Within PBEsol ΔSCF on r2SCAN+rVV10 geometries, a Ge atom (in GeH3; bonded to 3 H, and to O of the surface) of reacted GeH4 (split into GeH3 (on O) and H (on Hf)) on bare monoclinic HfO2(001) (coverage 0.95 per nm²) (remark: its lab check passed, but had no case like this; the surface is metastable, as it has a lower form; a 3p hole stands in for the 3d one; other products may be lower) is found to have a core-level Ge 3d5/2 binding energy (from the vacuum level of the adsorbate-free surface, calibrated to one measured line) of 36.57 eV.
An added O atom (bonded to 1 Al at 1.70 Å and 1 Ti at 1.75 Å with an angle of 119°; 1.7 Å into the amorphous Al2O3 from the electrode's outer plane) at interstitial O (1.7 Å into the amorphous Al2O3 from the electrode's outer plane) in a stack of metal-insulator-metal stack (amorphous Al2O3, TiN(001) electrodes, O excess of 5.2 atoms/nm²) was studied in PBEsol ΔSCF on r2SCAN geometries (remark: atoms' shifts narrowly missed their lab check; one small model of the interface; the stack has a lower, rebuilt form; includes a wider rearrangement of the stack; atoms move off their sites; the oxide's binding energies are probably too high), where its core-level O 1s binding energy (from the Fermi level, calibrated to one measured line) equals 529.76 eV.
Within ωB97X-D3(BJ), gaseous YCl2(OSiMe3)⁻ (doublet, anion of: dichloro(trimethylsiloxo)yttrium) is found to have a zero-point energy of 3.183 eV.
Within hybrid DFT (HSE06), C on O's site next to Ta on Zr's site in monoclinic ZrO2 (P21/c) (charge 0, spin 1/2, on the O site with 4 Zr at a mean 2.21 Å, about C1 symmetry, nucleus: Zr with 6 O at 2.04 to 2.31 Å and 1 C at 2.25 Å, 2.25 Å from the atom with the most spin) (remark: this charge is never the stable one) is found to have a net spin on the atom (in its Voronoi cell) of 0.028 electrons, a net s spin on the atom (in its PAW sphere) of 0.005 electrons, a net p spin on the atom (in its PAW sphere) of 0.003 electrons, a net d spin on the atom (in its PAW sphere) of 0.012 electrons and a net f spin on the atom (in its PAW sphere) of 0.001 electrons.
An In atom (with a share of the trapped electrons; neighbours O at 2.09, 2.12, 2.14 and 2.60 Å; nearest metal Ga at 2.54 Å; 3.17 Å from the defect) at interstitial H (charge -1; as a hydroxyl; nearest metals Ga at 2.5 Å, In at 2.7 Å, Ga at 3.1 Å, In at 3.2 Å and Ga at 3.2 Å) in amorphous In-Ga oxide (In:Ga = 1:2) was studied in HSE06 on r2SCAN geometries (remark: such values missed their lab check, which had only other elements; a learned potential made the glass; the structure isn't a minimum in HSE06; metals trap two of the electrons, and in HSE06 such forms are almost never as stable as charge +1; includes a lasting rearrangement of the glass), where its quadrupole coupling C_Q of ¹¹⁵In equals 309 MHz and its field-gradient asymmetry η equals 0.54.
The band of the antisymmetric deformation of CH3 bonded to Si (2 modes per cell) at the reacting site after the step SiH3CH3(g) → SiH2CH3* + H* (at the two atoms of one dimer (bare Ge and bare Ge)) on Si(001)-2×1 with adsorbed H on all spectator sites (supercell cross-section 2.4 nm²) was studied in r2SCAN+rVV10 (remark: not checked against measurements; the product may have lower forms), where its infrared intensity (per cell, field normal to the surface) equals 5.8 km/mol.
A Cu-on-Zn substitution neighboring a Si-on-Zn substitution in ZnO (charge +2, spin 1/2, about C1 symmetry, nucleus: O with 4 Zn at 1.96 to 1.98 Å, 4.88 Å from the atom with the most spin) was studied in hybrid DFT (HSE06), where its isotropic ¹⁷O hyperfine coupling a equals -1.31 MHz, its axial ¹⁷O hyperfine coupling b (A∥ = a + 2b) equals -0.62 MHz, its quadrupole coupling eQVzz/h of ¹⁷O equals -0.25 MHz, its field-gradient asymmetry η equals 0.31, its net spin on the atom (in its Voronoi cell) equals 0.003 electrons and its net p spin on the atom (in its PAW sphere) equals 0.003 electrons.
Within rev-vdW-DF2, the reaction cyclo[C(CC)CCHCHCH]* → cyclo[C(CC)CCCHCH]* + H* on Al/Ru-terminated RuAl(110) (remark: not checked against measurements) is found to have a reaction energy (each species adsorbed separately) of 0.09 eV.